Simulation summary

ZrPdAu (I4mm)
functional: r2SCAN
N(E_F) including spin-orbit coupling: 0.38 per eV per atom